First-principles data

Compound  Space group  System  Theory  Remark  Result  measured
Ti3MnRh2  P4/mmm  -  LDA (VWN)  -  DOS within ~0.4 eV of EF 0.804 states/eV per atom  -
Fr2N2Br(010)  C2/m  7.4 Å film  DFT-PBEsol  -  surface energy σ 0.15 J/m^2  -
ZnO  P3m1  -  r2SCANh  -  calculated largest energy gap near the Fermi level 2.133 eV; calculated E_LUMO − E_HOMO 2.133 eV  ZnO (P63mc): band gap = 3.4 eV (298 K)
h-BN  P63/mmc  Fe substituting for B, 1 in 24  N12  -  calculated E_LUMO − E_HOMO 0.989 eV  -
Cu7Zn2  P-62m  neutral missing Cu atom (11-fold site), 27-atom cell, Zn-rich  DFT-HSE06  doubtful: it includes the strain energy of another functional's geometry  formation energy 0.68 eV  -
Ag3Cu2  R-3m  Pb incorporated on the Ag sublattice (next to 12 Ag), 1 in 21  DFT-r2SCAN  -  lattice parameter a 2.825 Å; unit-cell parameter c 33.47 Å; average bond length at the dopant site (12 nearest neighbors) 2.956 Å; per-atom volume change ΔV/V0 2.010 %  -
SrZn2InGa(100)  I4mm  4.4 Å film  HSE12s  -  calculated bandgap 0.00 eV  -
InAl2NP2  I-4m2  C incorporated on the N sublattice, 1 in 5  DFT-HSE06  -  calculated largest energy gap near the Fermi level 0.961 eV; calculated E_LUMO − E_HOMO 0.961 eV; net spin magnetisation per cell 1 Bohr magnetons; largest local spin magnetic moment μ_spin 0.360 Bohr magnetons  -
CsLiHgF6  P312  -  PET-MAD-S 1.6 (machine-learned potential)  -  stiffness matrix element C44 10.43 GPa; ν_VRH 0.358; longitudinal sound velocity vl (polycrystalline) 2.869 km/s; transverse acoustic velocity vT in polycrystalline form 1.349 km/s; θD from the mean sound velocity 170.5 K  -
PtPd3Cu3  R-3  -  DFT-PBEsol  -  DOS within ~0.4 eV of EF 0.940 states/eV per atom  -
La2Rh4AlGe3  P-4m2  neutral missing Rh atom (site 1 of 3), 30-atom cell  DFT-HSE06  -  DOS within ~0.4 eV of EF 0.478 states/eV per atom  -
ZrSn4S4Se6  P3m1  neutral Zr-on-Sn antisite (site 3 of 4), 45-atom cell, from the pure elements  rVV10  -  formation energy -2.43 eV  -
Sc2VNi9  P4/mmm  Nb incorporated on the vanadium sublattice, 1 in 4  DFT (LDA)  -  DOS within ~0.4 eV of EF 0.713 states/eV per atom  -
Na3Ca3AlP4  P6_3mc  neutral missing Ca atom, 44-atom cell, from the pure elements  MACE-MPA-0 (machine-learned potential)  -  formation energy 3.10 eV  -
RuB  P-6m2  -  WC  doubtful: it includes the strain energy of another functional's geometry  formation energy -0.35 eV/atom  -
VPd2NiGe2  P-4m2  (001) surface, 19.9 Å film  DFT-HSE06  -  calculated bandgap 0.00 eV  -